Calculated properties

## P6/mmm SrAg5(10-10) on I-4 ZnGa2Se4(100)
r2SCAN+rVV10 results
remark: this method failed a lab check: work of separation
ideal work of separation (W_sep): 1.21 J m-2

## cubic ZnS(100)/cubic Cu₃VS₄(100) interface, lattice match 2
r2SCAN+rVV10 with HSE06 band edges results
valence band step from Cu₃VS₄ to ZnS: 0.0879 eV
conduction band step from Cu₃VS₄ to ZnS: 1.49 eV

## fcc Pd(100) on top of cubic Y₃Al₅O₁₂(100)
r2SCAN+rVV10 with HSE06 band edges results
remark: this method failed a lab check: a barrier's change between two metals on one substrate
φ_Bn: 2.96 eV
φ_Bp: 3.28 eV

## Ti₈N₅ in P4̄m2
r2SCAN results
compression modulus: 220 GPa

## CaZrSb in P4/nmm, partner: MgO(001), face: (0 0 1)
r2SCAN results
W_ad on MgO(001) (r2SCAN): 0.32 J m-2

## MoSSe on Mo0.5W0.5S2
r2SCAN+rVV10 with HSE06 band edges results
conduction band step from Mo₀.₅W₀.₅S₂ to MoSSe: 0.338 eV

## bcc Li(111)/hexagonal Pr(0001)
r2SCAN+rVV10 results
ideal work of separation (W_sep): 1.21 J m-2
minimum interfacial distance: 3.10 angstrom
CPD: -0.435 eV

## CsCl-type NdCd(110)/cubic CoSi(110)
r2SCAN+rVV10 results
ideal work of separation (W_sep): 2.67 J m-2
minimum interfacial distance: 2.63 angstrom
CPD: -1.52 eV

## AlₓGa₁₋ₓN (x = 0.8125)/AlₓGa₁₋ₓN (x = 0.5) heterojunction, pseudomorphic on AlN(101̄0)
HSE06 + SOC results
conduction band step from Al₀.₈₁₂₅Ga₀.₁₈₇₅N to Al₀.₅Ga₀.₅N: -0.387 eV
computed E_g(Al₀.₈₁₂₅Ga₀.₁₈₇₅N): 5.14 eV
computed E_g(Al₀.₅Ga₀.₅N): 4.47 eV

## monoclinic Bi₂O₃(010)/tetragonal SnO₂(101) interface
r2SCAN+rVV10 with HSE06 band edges results
valence band step from SnO₂ to Bi₂O₃: 1.71 eV
conduction band step from SnO₂ to Bi₂O₃: 1.92 eV

## Sc(0001) in contact with anti-CdI2-type Ta₂C(011̄1)
r2SCAN+rVV10 results
separation work: 3.62 J m-2
work of adhesion (limited to the metal's work of cohesion): 3.00 J m-2
equilibrium contact angle: 0 °
separation between the metal and substrate slabs: 2.32 angstrom

## Pnma PdGe(011) on Pnna BiTaO4(010)
r2SCAN+rVV10 results
remark: this method failed a lab check: work of separation
ideal work of separation (W_sep): 0.890 J m-2